Computed values

## InAl3P2Sb2 [P3m1]
PBEsol results
remark: doubtful: the gap is so narrow that the bands may be inverted
effective mass of electrons: 0.21 m₀

## cubic Fr2TlGaCl6 [No. 225]
AK13 results
effective mass of electrons: 0.50 m₀

## trigonal GaGeP [No. 156]
HSE06 results
effective mass of electrons: 0.17 m₀

## tetragonal GaAl2P2Sb [No. 119]
r2SCAN results
effective mass of electrons: 0.35 m₀

## tetragonal Si3GeSn2 [No. 119]
r2SCAN results
effective mass of electrons: 0.10 m₀

## monoclinic Y3Sc2InN6 [No. 12]
HSE06 results
remark: doubtful
effective mass of electrons: 0.34 m₀

## Ba2AgO2F [R-3m]
r2SCAN results
remark: doubtful
effective mass of electrons: 1.00 m₀

## rhombohedral ordered Cs1.5Li1.5Sb [No. 166]
SCAN+rVV10 results
effective mass of electrons: 0.22 m₀

## tetragonal ordered Ba0.75Ca0.25Se [No. 123]
PBEsol results
effective mass of electrons: 0.41 m₀

## Ba4SrTe5 [R-3m]
r2SCAN+D4 results
effective mass of electrons: 0.38 m₀

## monoclinic YPb2BiO6 [No. 12]
PBEsol results
effective mass of electrons: 0.51 m₀

## YInBr6 [C2]
r2SCAN+rVV10 results
effective mass of electrons: 0.72 m₀

## monoclinic PdGeS4 [No. 10]
optPBE-vdW results
effective mass of electrons: 0.38 m₀

## CsRbAsBr5 [Imm2]
BLYP results
remark: doubtful
effective mass of electrons: 1.03 m₀

## trigonal ScKTe2 [No. 164]
r2SCAN results
remark: doubtful
effective mass of electrons: 0.79 m₀

## Mg3ZnSi2O8 [P-3m1]
PBEsol results
effective mass of electrons: 0.39 m₀

## trigonal AlBPSb [No. 156]
PBEsol results
effective mass of electrons: 0.26 m₀

## orthorhombic ordered Cs0.5Rb0.5AuF4 [No. 44]
r2SCAN results
remark: doubtful
effective mass of electrons: 2.64 m₀

## orthorhombic ScAuOSe [No. 67]
HSE06 results
effective mass of electrons: 0.74 m₀

## La2Y2TeSe3At4 [Cm]
HSE06+D3(BJ) results
effective mass of electrons: 1.18 m₀

## cubic Sr7MgSi4 [No. 215]
LMBJ results
effective mass of electrons: 1.15 m₀

## cubic ordered Rb0.5Na0.5TaO3 [No. 225]
r2SCAN results
effective mass of electrons: 0.42 m₀

## tetragonal Mg2SiTe4 [No. 121]
r2SCAN results
effective mass of electrons: 0.65 m₀

## ZnAlAsTe [R3m]
LDA results
effective mass of electrons: 0.10 m₀